DFT results

With r2SCAN+rVV10, we obtain for a freestanding HfO$_2$ membrane with (011) faces and 8 cation layers, derived from the polar oIII polymorph (Pca2_1) (polar axis c, with 3 HF taken up on each face per 37 Å² cell) (remark: not checked against measurements) an average cation Bader charge in cation layer 7 (counted from the positive polar surface) of 2.67 e and an average cation Bader charge in cation layer 8 (counted from the positive polar surface) of 2.71 e.
Calculations on Al2O3 (R-3c) (corundum-type structure, in hydrostatic tension) with DFT-r2SCAN (remark: not checked against measurements; approximate; only a few wavevectors were tested) yield an ideal strength (true stress, limited by elastic instability) of 40.0 GPa and a mean linear engineering strain at the first instability of 9.2 %.
With harmonic transition-state theory on optB88-vdW//rev-vdW-DF2, we obtain for scission of CCN* into C2* and N* on Si-terminated MnP-type RhSi(011) (cell axes ordered b < a < c) (remark: the same calculation in rev-vdW-DF2 missed its lab check on barriers) a log10 of the forward rate constant in s⁻¹ at 200 °C of -12.9, a log10 of the forward rate constant in s⁻¹ at 300 °C of -8.4, a log10 of the forward rate constant in s⁻¹ at 400 °C of -5.2 and a log10 of the reverse rate coefficient in s⁻¹ per surface site at 300 °C, for unit coverages of the reacting species of 2.6.
With r2SCAN ΔSCF on r2SCAN+rVV10 geometries, we obtain for an N atom (bonded to 2 C and Ta; N-C 1.45 to 1.46 Å, N-Ta 1.98 Å) of intact adsorbed Ta(NMe2)5 on Si(100)-(2×1) with one OH and one H coadsorbed on each dimer in a non-alternating arrangement along the row (coverage 0.85 per nm²) (remark: its lab check passed, but had no case like this) a binding energy E$_b$ of the nitrogen 1s level with respect to the vacuum level of the surface without adsorbates (calibrated to one measured line) of 402.67 eV.
Calculations on MoCl5 adsorbed on a full inhibitor layer of ethanol (bound by EtOH + OH* → C2H5O* + H2O; 4.7 per nm²), less one molecule per cell, on amorphous Ta$_2$O$_5$ with 4.7 OH/nm² (1.27 nm² cell) with transition-state theory on r2SCAN+rVV10 (remark: not checked against measurements; it binds more strongly between the inhibitors; one patch of a glass that a learned potential made; rates may be too high at low temperature; the slab has a lower form; with estimated vibrations) yield an activation energy for molecular desorption from the Arrhenius equation at 400 °C of 1.02 eV, a log10 of the prefactor of molecular desorption in s⁻¹ at 400 °C of 16.9, a log10 of the rate constant for non-dissociative desorption in s⁻¹ at 250 °C of 7.1, a log10 of the rate constant for non-dissociative desorption in s⁻¹ at 400 °C of 9.3 and a log10 of the rate constant for non-dissociative desorption in s⁻¹ at 550 °C of 10.7.
With transition-state theory on HSE06-D3(BJ)//r2SCAN+rVV10, we obtain for the reaction O-H* + MoCl5 → O-MoCl4* + HCl at a full inhibitor layer of bis(dimethylamino)dimethylsilane (bound by SiMe2(NMe2)2 + H* → SiC4H12N* + C2H7N; 0.7 per nm²) on methylated amorphous SiO$_2$ as a model for SiOCH, with 2.8 Si–CH$_3$ nm⁻² and 1.4 OH nm⁻² (1.45 nm² cell, gas at 10 Pa) (remark: not checked against measurements; its electronic state is in doubt; one patch of a glass that a learned potential made; the adsorbed precursor is ionized, so this holds only at about one per cell; the slab may have a lower form; with estimated vibrations) a lg(r$_{net}$ / s⁻¹) per site, competing pathways excluded, T = 250 °C of -16.6, a lg(r$_{net}$ / s⁻¹) per site, competing pathways excluded, T = 400 °C of -13.2 and a lg(r$_{net}$ / s⁻¹) per site, competing pathways excluded, T = 550 °C of -10.9.
With r2SCAN+rVV10, we obtain for the band of the Si-C stretch of CH3 bonded to Si (mixed with the rock of CH3 bonded to Si; bend of NH bonded to two Si; one mode per cell) at the reacting site after the step N-H* + SiMe3Cl → N-SiMe3* + HCl on β-Si$_3$N$_4$(0001) (NH$_2$: 6.0 nm⁻², NH: 6.0 nm⁻²) (1.5 nm² cell) (remark: the product may have lower forms) a d$_{avg}$ of the bonds involved in the stretching mode of 1.872 Å and a Cartesian interatomic force constant along the bond of 14.4 eV/Å².
With PBE0-D3(BJ), we obtain for gaseous Co(thd)3 (thd: 2,2,6,6-tetramethyl-3,5-heptanedionato) a Co-L bond length (L bound through O) of 1.866 Å, an IAO partial charge of the central Co atom of 1.35 e and a QTAIM atomic charge q(Co) at the central atom of 1.58 e.